## gaseous 2-C4F8, name: (E)-octafluoro-2-butene
ωB97M-V//ωB97X-D3(BJ) results
remark: the ion is twisted about the double bond
C 2p share of the extra electron's orbital in the relaxed anion: 69 %
F 2p share of the extra electron's orbital in the relaxed anion: 20 %
C 2s share of the extra electron's orbital in the relaxed anion: 5 %
root-mean-square radius of the extra electron's orbital in the relaxed anion: 1.6 Å

## reaction GeCl(NH2)(g) → GeCl(g) + NH2(g)
CCSD(T)//ωB97X-D3(BJ) results
remark: not checked against measurements
bond dissociation energy at 0 K: 3.78 eV

## periodic bulk crystal of SnO2 [P42/mnm], etch reaction SnO2(s) + 4 HCOOH(g) → Sn(HCOO)4(g) + 2 H2O(g)
r2SCAN+rVV10 results
overall reaction energy per atom removed: 0.32 eV

## α-gallium nitride, complex formed by H at an interstitial site and the Ga vacancy, charge 0, spin 1, about Cs symmetry, nucleus: Ga with 4 N at 1.88 to 1.99 Å, 3.29 Å from the atom with the most spin, mean of 2 alike
HSE06 hybrid DFT results
remark: the isotropic part lacks core polarization
isotropic ⁶⁹Ga hyperfine coupling a: -9.15 MHz
axial ⁶⁹Ga hyperfine coupling b (A∥ = a + 2b): -0.23 MHz

## oxygen-vacancy–nitrogen complex near the interface of an amorphous Al2O3 film on amorphous In3GaZn2O8, 0.4 Å from interface 1 on the amorphous Al2O3 side
r2SCAN meta-GGA results
remark: one site in one model; the same calculation in HSE06 missed its lab check
transition level above valence band of amorphous In3GaZn2O8 (+2/+1): 0.59 eV
transition level above valence band of amorphous In3GaZn2O8 (+1/-1): 0.64 eV

## polar Pca2₁ phase of HfO2 with 3.12 cat.% Ba and compensating vacancies on 1.56% of O sites, (111) thin film, in-plane biaxial strain -2%, one Hf31BaO63 quasirandom supercell, homogeneous ferroelectric switching with the path passing through the tetragonal polymorph
HSE06 on r2SCAN+rVV10 geometries results
remark: not checked against measurements; the tetragonal structure is no minimum here, so the path may pass by others
switching barrier: 69.8 meV per formula unit

## hexagonal beryllium [P6_3/mmc], mode I cleavage on (11-20), bulk interplanar distance at the cut d = 1.13 Å
r2SCAN meta-GGA results
remark: not checked against measurements
relaxed work of separation (both faces together, in the 1×1 cell): 4.38 J/m²
rigid work of separation (both faces together, unrelaxed): 4.52 J/m²
peak traction (in rigid separation): 35.3 GPa
opening at the peak traction: 0.54 Å
rigid work of separation per broken bond: 0.33 eV

## TaF5/anatase-TiO2(101), clean surface, molecular adsorption, coverage 0.86 nm⁻²
r2SCAN+rVV10 results
net Bader charge on the adsorbate: -0.16 e
vacuum level shift on adsorption: 0.71 eV

## RuAl(110) with 4.0 Br per nm² on its terrace, etch step *AlBr2 + *Br → AlBr3(g) (the Al is an adatom, and takes Br from the terrace), 1.00 nm² cell
r2SCAN+rVV10 results
remark: not checked against measurements; its electronic state is in doubt; r2SCAN+rVV10's magnetism here may be an artefact
reverse barrier (from the adsorbed products): 0.05 eV

## Cl atom adsorbed on a clean rutile GeO2(110) slab, 0.93 adsorbates per nm²
r2SCAN+rVV10 results
remark: not checked against measurements; depends on the slab's thickness
adsorption energy (negative if bound): -1.21 eV
adsorption energy (against half a free Cl2 molecule): 0.10 eV

## amorphous Ga2O3, O atom (bonded to 2 Ga; 3.15 Å from the defect) at an O vacancy (charge 0; the missing O was bonded to 4 Ga; nearest metals Ga at 1.5 Å, Ga at 1.8 Å, Ga at 2.3 Å, Ga at 2.3 Å and Ga at 3.4 Å)
HSE06 on r2SCAN geometries results
remark: such values missed their lab check; a learned potential made the glass
quadrupole coupling C_Q of ¹⁷O: -6.34 MHz

## NiF2 surface with (110) orientation, reaction Ni* + 2 F* + 2 CH4(g) → Ni vacancy + Ni(CH3)2(g) + 2 HF(g) at a top Ni atom (originally bonded to 5 F), A = 1.20 nm² per surface cell
rev-vdW-DF2//r2SCAN+rVV10 results
remark: r2SCAN+rVV10 missed its lab check on which materials etch; another spin state is close in energy
overall reaction energy per atom removed: 5.86 eV

## amorphous oxide with a metal composition of In:Ga:Zn = 1:1:2, Zn atom (with a share of the trapped electrons; neighbours O at 1.98, 2.00 and 2.12 Å; nearest metal Zn at 2.74 Å; 4.29 Å from the defect) at interstitial H (charge -1; as a hydroxyl; nearest metals Zn at 2.4 Å, Zn at 2.4 Å, Zn at 2.5 Å, Ga at 2.8 Å and In at 3.0 Å)
r2SCAN meta-GGA results
remark: such values missed their lab check; a learned potential made the glass; it may ionize in a larger cell; metals trap two of the electrons, and in HSE06 such forms are almost never as stable as charge +1
quadrupole coupling C_Q of ⁶⁷Zn: 11.3 MHz
field-gradient asymmetry η: 0.76

## gas-phase reaction MoF4(OH) → MoF4 + OH
CCSD(T)//PBE0-D3(BJ) results
remark: not checked against measurements
bond dissociation enthalpy at 298 K: 331.1 kJ/mol

## surface reaction SiCl2CH3_ads → CH3_ads + SiCl2_ads on NbSi2(10-12), Si termination
harmonic transition-state theory on rev-vdW-DF2 results
remark: this method missed its lab check on barriers
log10 of the forward rate constant in s⁻¹ (200 °C): 2.3
log10 of the forward rate constant in s⁻¹ (300 °C): 4.1
log10 of the forward rate constant in s⁻¹ (400 °C): 5.3
log10 of the backward rate constant in s⁻¹ (300 °C, per site at unit coverages): 3.4

## amorphous InGaZnO4 with a low mass density of 5.53 g cm⁻³, O atom (bonded to 2 In, 1 Ga and 1 Zn; 3.11 Å from the defect) at an O vacancy (charge +2; the missing O was bonded to 2 In and 2 Zn; nearest metals In at 2.0 Å, Zn at 2.5 Å, In at 2.6 Å, Zn at 3.1 Å and Zn at 3.3 Å)
LAK on r2SCAN geometries results
remark: such values missed their lab check; a learned potential made the glass; includes a lasting rearrangement of the glass
quadrupole coupling C_Q of ¹⁷O: -3.11 MHz